CsPb₂ (P6₃/mmc, #194) / r²SCAN / formation energy -0.23 eV atom⁻¹
S₂Sb₂ThU (P4/nmm, #129) / r²SCAN (remark: the magnetic order is undecided) / net magnetization 0.48 Bohr magnetons per atom